Compound & Symmetry & Theory & Remark & Energy of mixing from Al3As2Sb and Al3P2Sb in the I-4m2 structure [meV/atom] \\
\hline
monoclinic Al₆AsP₃Sb₂ & #5 & PBE0 & doubtful: it includes the strain energy of another functional's geometry & 1.513 \\